Computed values

With GGA-PBE, we obtain for KRhPb3 (space group Pm-3m) an average volume per atom of 32.5 A^3/atom.

Calculations on Li10Ti3Si2O15 (space group Cmc2_1) with r²SCAN yield an average volume per atom of 10.5 A^3/atom.